Simulation summary

We ran B3LYP-D4/C-PCM on Si–N bond cleavage in the silicon nitride cluster model Si(NH2)(OH)2-NHSiH3 by two HF molecules in aqueous solution (3 more waters included explicitly, 1 mol dm⁻³ etchant with its components already associated, proceeds associatively) (remark: this method missed its lab check; probably overstates the barrier, as another protonated group would leave first; ωB97M-V's Si-N barriers are far below those from measured etch rates) and found that its Gibbs energy rise at 25 °C (between the two points that set ωB97M-V's barrier) is 20.6 kJ/mol. When F⁻-induced Si–Si bond scission in the silicon model cluster Si(OH)3–SiH(SiH3)2 in water (extra explicit waters: 3, etchant: 1 M, mechanism: associative) is calculated with B3LYP-D4/C-PCM (remark: this method missed its lab check), the Gibbs energy rise at 25 °C (between the two points that set ωB97M-V's barrier) is 51.1 kJ/mol. We ran B3LYP-D4/C-PCM on the reaction of AlCl2(H2O)–OAl(OH)2(H2O) (model compound for Al2O3) with HF and the H3O⁺ ion that cleaves the Al–O linkage in water (microsolvated by 3 additional H2O, c(preassociated etchant) = 1 mol/L, entering ligand first adds to the metal center) (remark: this method missed its lab check; the metal has fewer neighbors than in many solids, so may react far more easily than its film; the metal may hold too few waters; ωB97M-V's barriers on metals are below measured ones; forms with a further bridge, which can be much lower, were left out) and found that its Gibbs energy rise at 25 °C (between the two points that set ωB97M-V's barrier) is 27.2 kJ/mol. When the aqueous cleavage of the B-O bond of [BF3-OSiH3]⁻ (a cluster model of borosilicate glass) by water (3 further explicit waters, in pure water, direct path with no adduct) is calculated with B3LYP-D4/C-PCM (remark: this method missed its lab check), the Gibbs energy rise at 25 °C (between the two points that set ωB97M-V's barrier) is 163.7 kJ/mol.